## W5B21 [P6_3/m]
DFT (PBE) results
volume: 8.6 Å³ per atom

## ottemannite tin sesquisulfide
vdW-DF-cx results
calculated least direct gap: 0.49 eV